DFT results

Formula & Symmetry & Case & Functional & Remark & Result \\
\hline
splitting of Si(OH)$_{3}$-OSiH$_{3}$ (model cluster for SiO$_{2}$) at its Si–O bond by the HF$_{2}$⁻ anion together with the NH$_{4}$⁺ cation in aqueous medium & - & extra explicit H2O: 3, etchant: 1 mol/L, preassociated, mechanism: associative & ωB97M-V/C-PCM//B3LYP-D4 & this method missed its lab check; the change with temperature is unreliable & base-10 logarithm of the per-bond Eyring rate in s⁻¹ at 80 °C and a pre-associated etchant concentration of 1 mol L⁻¹ 3.5 \\
OSG network (SiCOH) of composition Si$_{30}$C$_{10}$O$_{55}$H$_{30}$ with a third as many CH3 groups as silicon atoms & - & one HF molecule, most stable site in a single supercell, center 2.27 Å from the nearest unperturbed host atom, shortest guest–host distance d(H–O) = 1.67 Å & rev-vdW-DF2 on r2SCAN+rVV10 geometries & not checked against measurements; the glass is a bond-switching model & ΔE$_{sol}$ (free gas → dissolved state, negative if exothermic) -0.45 eV \\
delta′-NNb & P6$_{3}$/mmc & - & rev-vdW-DF2 & not checked against measurements & harmonic formation enthalpy at 298 K relative to solid Nb and gaseous N$_{2}$ at 1 bar -1.290 eV per atom \\
AlN & P63mc & wurtzite structure, in hydrostatic tension & DFT-r2SCAN & - & stress under hydrostatic tension at 12% mean linear strain 36.7 GPa; stress under hydrostatic tension at 13% mean linear strain 37.5 GPa; stress under hydrostatic tension at 13.5% mean linear strain 37.7 GPa; stress under hydrostatic tension at 13.8% mean linear strain 37.7 GPa \\
reaction Ru(tmm)(CO)3* → Ru(CH2C(CH)CH2)(CO)3* + H* on Ru(10-15) & - & tmm: trimethylenemethane & rev-vdW-DF2 & this method missed its lab check; it probably has a faster way to split & transition-state energy relative to the adsorbed reactant 0.71 eV; transition-state energy referenced to the vapour-phase reactant -4.06 eV \\
pair of neutral N and Sr atoms in vacuum & - & for the lowest-energy unrestricted determinant found & scalar-relativistic r2SCAN & - & expectation value of the S² operator with the atoms 1 Å apart 0.75; expectation value of the S² operator with the atoms 1.1 Å apart 0.75; expectation value of the S² operator with the atoms 1.2 Å apart 0.75; expectation value of the S² operator with the atoms 1.3 Å apart 0.75; expectation value of the S² operator with the atoms 1.4 Å apart 0.75; expectation value of the S² operator with the atoms 1.5 Å apart 0.75 \\
amorphous HfO$_{2}$ with 6.7 OH per 100 Å² of surface & - & reaction O-H* + SiMe2(nBu)(NMe2) → O-SiMe2(nBu)* + HNMe2 (SiMe2(nBu)(NMe2) = butyl(dimethylamino)dimethylsilane), 1.19 nm² surface unit cell, gas-phase pressure of 10 Pa & transition-state theory on optB88-vdW//r2SCAN+rVV10 & not checked against measurements; one patch of a glass that a learned potential made & E$_{a}$ for desorption of the gaseous product (Arrhenius, 250 °C) 0.87 eV; log10 of the rate coefficient for desorption of the gaseous product in s⁻¹ at 250 °C 8.1 \\
amorphous In-Zn-O with In:Zn = 1:1 & - & O atom (bonded to 2 In and 2 Zn; to 3 In and 1 Zn without the defect; 2.35 Å from the defect) at an O vacancy holding two H (charge +2; as one H on metal and a hydroxyl; the missing O was bonded to 2 In and 1 Zn; nearest metals Zn at 1.9 Å, In at 2.0 Å, In at 2.3 Å, In at 3.2 Å and In at 3.4 Å) & HSE06 on r2SCAN geometries & such values missed their lab check; a learned potential made the glass & electric quadrupole coupling constant C_Q of the O-17 nucleus 3.37 MHz \\
reaction Ir(EtCp)* → Ir* + (EtCp)* on Si-terminated IrSi(011) (axes b < a < c) & - & - & optB88-vdW//rev-vdW-DF2 & this method puts whole depositions too far uphill & reaction energy E$_{rxn}$, non-interacting separate adsorbates 1.20 eV \\
freestanding rutile-type SnO$_{2}$ (P42/mnm) nanosheet with (100) faces and a thickness of 10 cation layers & - & clean surface & one-shot HSE06 on r2SCAN+rVV10 orbitals and geometries & not checked against measurements; the k-mesh can miss a band edge & average ionization potential of the two surfaces 9.23 eV \\
one Ca atom on free-standing monolayer h-BN with a single N vacancy & - & - & HSE06+rVV10 on r2SCAN+rVV10 geometries & the same calculation in r2SCAN+rVV10 missed its lab check & depth of the deepest binding site below the free-atom energy (positive if bound) 1.23 eV; transition-state energy for penetration relative to the free atom 2.52 eV; most favourable site energy, adatom on the perfect sheet taken as zero -1.01 eV; energy change from an adatom on the pristine sheet to the transition state for crossing the sheet 2.74 eV \\
zinc-blende AsGa & - & substitutional hydrogen on the arsenic site, each chemical potential set to the energy per atom of the pure element & DFT-HSE06 & not checked against measurements & formation energy with the Fermi level at midgap 3.38 eV; most stable charge state with the Fermi level at midgap 0.00 e; energy of formation for net charge +2 with the electron chemical potential at the VBM 2.24 eV; energy of formation for net charge 0 with the electron chemical potential at the VBM 3.38 eV; energy of formation for net charge -2 with the electron chemical potential at the VBM 5.55 eV \\
the gas-phase dissociative electron attachment e⁻ + AlMe2(dmae) → AlMe(dmae)⁻ + CH3 & - & dmae: 2-dimethylaminoethoxo & B2GP-PLYP-D3(BJ)//ωB97X-D3(BJ) & not checked against measurements & thermochemical threshold at 0 K 3.38 eV \\
diamond cubic Si & Fd-3m & interstitial Fe next to interstitial H, net spin 2 μB at charge +1 and 3 μB at charge 0, in a metastable form at charge +1 & DFT-r2SCAN & the spin is unsure; this method missed its lab check & (1+/0) CTL above the VBM 0.06 eV; (1+/0) CTL below the CBM 0.72 eV \\
dried amorphous SiO2, with strained, exposed Si and 1.4 free OH per nm² & - & reaction O-H* + GeCl4 → O-GeCl3* + HCl, 1.45 nm² cell & HSE06-D3(BJ)//r2SCAN+rVV10 & not checked against measurements; one patch of a glass that a learned potential made; the slab has a lower form & ΔE$_{rxn}$ (separated reactants → adsorbed products) -0.48 eV; reaction energy from the separated reactants to the separated products -0.17 eV; gaseous product desorption energy 0.31 eV \\
Cu2O & Pn-3m & interstitial Zn & DFT-HSE06 & a lower state may be missing; the guest may have taken a host atom's site; a further charge may be stable; this method missed its lab check & maximum stable charge state, q$_{max}$ 2 e \\
reaction MoCl$_{5}$(g) + Si$_{2}$H$_{6}$(g) → Mo(SiH$_{3}$)Cl$_{4}$(g) + SiH$_{3}$Cl(g) & - & - & PBE0-D3(BJ) on a saddle from the learned potential OrbMol-v2 & not checked against measurements; DFT didn't confirm this saddle & ΔE$_{el}$(TS) vs. isolated reactants for the S = 1/2 path 44.0 kJ/mol \\
Pt & Fm$\bar{3}$m & free-standing wire, 1.26 nm across and running along [110],, 23-atom repeat unit, axial transport at 300 K & PBEsol + non-self-consistent spin-orbit coupling & not checked against measurements & ballistic conductance G$_{b}$ 20.2 G₀; ballistic conductance per unit area 1.25 ×10¹⁵ S/m²; (G$_{bal}$/A)/(G$_{bal}$/A)_bulk 0.710; σ/σ$_{bulk}$ (same constant τ) 0.439 \\
pair of neutral O and Sn atoms in vacuum & - & lowest-energy state found, ratio of the interatomic potential to the unscreened nuclear repulsion & scalar-relativistic r2SCAN & not checked against measurements & screening function φ(0.2 Å) 0.260; screening function φ(0.25 Å) 0.201; screening function φ(0.3 Å) 0.158; screening function φ(0.35 Å) 0.128; screening function φ(0.4 Å) 0.105; screening function φ(0.45 Å) 0.0867 \\
SiO$_{2}$ on a 4H-SiC(11$\bar{2}$0) substrate & - & C atom (bonded to 1 O at 1.45 Å and 3 Si at 1.86 to 1.92 Å; 2.2 Å from the defect's centre; 0.7 Å into the 4H-SiC from the interface) at a Si dangling bond (backed by three C) with added F (charge 0; 0.2 Å into the 4H-SiC from the interface) in a stack & PBEsol ΔSCF on HSE06 geometries & atoms' shifts narrowly missed their lab check; one small model of the interface & C 1s core-level shift (CLS) referenced to the same atom in the defect-free cell 0.04 eV; initial-state contribution to the C 1s core-level shift relative to the same atom without the defect 0.00 eV; final-state component of the C 1s CLS vs. the same atom in the defect-free cell 0.04 eV \\
heavily doped InGaZnO$_{4}$ (R3m) in which 3.1×10²¹ cerium atoms per cm³ replace 25% of the gallium atoms & - & crystal with separate Ga and Zn layers, neutral dopants in a periodic supercell, undoped r2SCAN lattice parameters, without SOC & DFT-r2SCAN & not checked against measurements; its carriers are neither clearly free nor bound & mean energy of the lowest majority-spin Ce f level in the conduction band (above the valence band edge) 2.61 eV; bottom of the lowest majority-spin Ce f level in the conduction band (above the valence band edge) 2.08 eV; top of the lowest majority-spin Ce f level in the conduction band (above the valence band edge) 2.75 eV; filling of the lowest majority-spin Ce f level in the conduction band 88 %; share on Ce of the lowest majority-spin Ce f level in the conduction band 84 % \\
the gas-phase ion-pair formation e⁻ + InCl2(OEt) → InCl(OEt)⁺ + Cl⁻ + e⁻ & - & - & B2GP-PLYP-D3(BJ)//ωB97X-D3(BJ) & not checked against measurements & thermochemical threshold at 0 K 7.69 eV \\
adsorbate-free (111) surface of CoSi$_{2}$ with Si/Co/Si as its top three atomic layers & - & C atom (bonded to 3 H and N; one of 6 alike) of intact adsorbed ZrCp(NMe2)3, surface coverage 0.91 nm⁻² & r2SCAN ΔSCF on r2SCAN+rVV10 geometries & not checked against measurements & C 1s binding energy shift relative to C bonded to 3 H and N in gas-phase CpZr(NMe2)3, with the work function of the adsorbate-free surface added -0.12 eV; initial-state part of the C 1s shift (relative to C bonded to 3 H and N in gaseous ZrCp(NMe2)3, after adding the adsorbate-free surface's work function) 2.01 eV; final-state (screening) part of the C 1s shift (relative to C bonded to 3 H and N in gaseous ZrCp(NMe2)3, after adding the adsorbate-free surface's work function) -2.13 eV \\
4H-CSi & P6$_{3}$mc & substitutional beryllium on the silicon site neighboring hydrogen in an interstitial position, 4H polytype, charge -1, nearly C3v symmetry, atom: the defect's H, with 1 C and 1 Be as neighbours & DFT-r2SCAN & - & on-site force constant along the stiffest axis (all other atoms fixed) 38.7 eV/Å²; on-site IFC (intermediate axis, other atoms fixed) 0.86 eV/Å²; smallest eigenvalue of the on-site force-constant matrix with all other atoms held fixed 0.78 eV/Å²; E$_{ZP}$(H) − E$_{ZP}$(D) in the harmonic approximation 71 meV \\
Ir & Fm-3m & free-standing 0.39 nm thick (100) film, 2 atomic layers & PBEsol on rescaled r2SCAN geometries & the relaxation wasn't fully converged; functionals differ widely on its moments & maximum atomic magnetic moment 0.00 μB \\
Langmuir–Hinshelwood step cyclo[C(CHC)CHCHCHCHCH](a) + O(a) → cyclo[C(CC)CHCHCHCHCH](a) + OH(a) over Mo(111) & - & - & optB88-vdW//rev-vdW-DF2 & the same calculation in rev-vdW-DF2 missed its lab check & reaction barrier referenced to the separately adsorbed reactants 1.63 eV \\
OH⁻-mediated Si–N bond breaking in the Si(NH$_{2}$)$_{2}$(OH)-N(SiH$_{3}$)$_{2}$ cluster model of silicon nitride in water & - & extra explicit waters: 3, etchant: 1 M, mechanism: associative & B3LYP-D4/C-PCM & this method missed its lab check; ωB97M-V's Si-N barriers are far below those from measured etch rates & rise in G at 25 °C evaluated between the same two points as the ωB97M-V barrier 71.3 kJ/mol \\
In on the Hf sublattice at the 180° domain boundary on (010) in polar orthorhombic Hf$_{0.5}$Zr$_{0.5}$O$_{2}$ (Pca2_1, No. 29) & - & Pbca-like wall with tetragonal mode reversed and polar layers in registry, layered cation order along c, q = -1, defect at (0, 0, 0) in the nonpolar parent cell, one defect per 53 Å² of wall, wall motion with O passing through the cation plane & LDA on r2SCAN+rVV10 geometries & not checked against measurements; uncorrected for its images' field, which can attract the wall & ΔE‡ of the domain-wall step through the defect, easier direction 0.860 eV; ΔE‡ of the domain-wall step through the defect, harder direction 0.893 eV; E$_{a}$ for domain-wall motion past the defect (overall, easy direction) 0.871 eV; overall energy barrier for the domain wall to pass the defect, harder direction 0.893 eV \\
the gas-phase dissociative electron attachment e⁻ + MoCp(CO) → Mo(CO) + Cp⁻ & - & - & PBE0-D3(BJ)//ωB97X-D3(BJ) & not checked against measurements; a ground state's spin is unsure & thermochemical threshold at 0 K 2.25 eV \\
AlMe2(OiPr) adsorbed on bare α-Al2O3(0001) & - & associative (non-dissociative) adsorption at 0.73 nm⁻² & RPBE-D3//r2SCAN+rVV10 & not checked against measurements; counts from the monomer, though the vapour can be largely dimers; at best metastable, as a reacted form is lower in r2SCAN+rVV10 & adsorption energy (negative if bound) -4.45 eV \\
first intermediate in the aqueous cleavage of the Si-N bond of Si(NHSiH3)2(OH)-NHSiH3 (a cluster model of silicon nitride) by water (helped by H2PO4⁻) & - & 3 further explicit waters, etchant at 1 mol/L, associative path; at this point: adduct & ωB97M-V/SMD//B3LYP-D4 & - & Si-N WBO (bond to leaving group) 0.38; intrinsic atomic orbital (IAO) charge on the Si center 1.75 e; IAO atomic charge on the departing N atom -0.93 e \\
vacant O site near the interface of (001)-oriented monoclinic ZrO$_{2}$ on amorphous SiO$_{2}$ & - & distance to interface 1 = 0.6 Å, in a-SiO$_{2}$, nearest neighbors 1 × Si, 1 × Zr & HISS & one site in one model; a metastable level in HSE06; the same calculation in HSE06 missed its lab check & (+2/+1) charge transition level above the VBM of monoclinic ZrO$_{2}$ 5.13 eV; (+1/0) charge transition level above the VBM of monoclinic ZrO$_{2}$ 4.63 eV \\